First-principles data

HSE06 hybrid DFT predicts that defect complex of an oxygen vacancy and an added sulfur atom near the a-Al2O3/a-InGaZn4O7 heterointerface (0.2 Å into the a-Al2O3 from interface 1) (remark: one site in one model; this method missed its lab check) has a (+2/0) charge transition level above the VBM of amorphous InGaZn4O7 of 1.42 eV.
HSE06 hybrid DFT gives V_O near the a-HfO2/a-InGaZn4O7 interface (5.4 Å into the a-HfO2 from interface 1) (remark: one site in one model; one charge is only metastable; this method missed its lab check) a (+1/0) charge transition level above the VBM of amorphous InGaZn4O7 of 3.52 eV.